compound	system	method	remark	quadrupole coupling C_Q of ¹⁷O [MHz]
non-crystalline InGaZnO4 formed by cooling at 3 kelvin per picosecond	O atom (bonded to 1 In and 2 Ga; 3.29 Å from the defect) at an O vacancy holding one H (charge +1; as H on metal; the missing O was bonded to 2 In and 1 Ga; nearest metals Ga at 1.9 Å, In at 2.0 Å, In at 2.4 Å, Ga at 3.3 Å and Zn at 3.4 Å)	LAK on r2SCAN geometries	such values missed their lab check; a learned potential made the glass	5.63